Simulation summary

SiGeC<sub>4</sub>As<sub>8</sub> (P-43m) was studied in DFT-PBE, where its mean atomic volume equals 74 A^3/atom.
CoVBiO<sub>6</sub> (P4<sub>2</sub>nm) was studied in PBE+U, where its magnetic moment equals 0.6 μB/atom.
Within DFT-PBE, CsCaBr<sub>3</sub> (P6<sub>3</sub>/mmc) is found to have a mean atomic volume of 40 A^3/atom.
SnReS<sub>4</sub> (P3m1) was studied in LDA (VWN), where its computed E<sub>g</sub> equals 0.0 eV.
Within DFT (r2SCAN), W<sub>3</sub>GeV<sub>5</sub> (Fmm2) is found to have a computed E<sub>g</sub> of 0.0 eV.
Au<sub>5</sub>Ag<sub>2</sub> (R-3m) was studied in EAM (force field), where its lowest optical-branch frequency at the BZ center (negative for an imaginary mode) equals 23.72 cm⁻¹.
Within DFT (r2SCAN), B4C2Ge (R3m) (at 3 GPa) (remark: doubtful) is found to have a density of states at the Fermi level of 0.182 states/eV per atom.
Ge<sub>2</sub>As<sub>2</sub>Te<sub>5</sub> (P3m1) was studied in DFT (LDA) (remark: doubtful: it includes the strain energy of another functional's geometry), where its energy relative to the P-3m1 ordering with 29% unlike pairs equals 14.55 meV atom⁻¹.
Within vdW-DF, Cd<sub>3</sub>S<sub>2</sub>Te (P3m1) is found to have a heat of formation of -0.6 eV atom⁻¹.
Within DFT-PBE, DyCrSn (Pnma) (remark: 4f levels left out) is found to have a computed gap between occupied and unoccupied bands at the sampled k-points (may overestimate the band gap, reported as 0 below 0.1 eV) of 0.00 eV.
Within revPBE, AgNaO (P4/mmm) (at 2.5 GPa) (remark: doubtful) is found to have an electronic DOS in a window of about ±0.2 eV centered on the Fermi energy of 0.053 states/eV per atom.
Within r²SCAN+rVV10, AuInCl<sub>4</sub> (C2/m) is found to have a computed E<sub>g</sub> (direct) of 1.307 eV.
MgS (P3m1) (+1% biaxial strain in the (0001) plane) was studied in PET-OMat-S+D3(BJ) (machine-learned potential), where its strain energy per atom equals 1.412 meV atom⁻¹ and its average of the two in-plane principal stresses (tension taken as positive) equals 0.979 GPa.
Na<sub>2</sub>AgI<sub>3</sub> (P-3m1) (+1.6% biaxial strain in the (0001) plane, other dimensions held) was studied in DFT-PBEsol, where its strain energy per atom equals 2.285 meV atom⁻¹ and its average of the two in-plane principal stresses (tension taken as positive) equals 0.811 GPa.
Within DFT-PBE, TiTaNb<sub>2</sub>N<sub>4</sub> (P4/mmm) is found to have a computed E<sub>g</sub> of 0.0 eV.
Within DFT (LDA), PtSiC (F-43m) is found to have a mean atomic volume of 13 A^3/atom.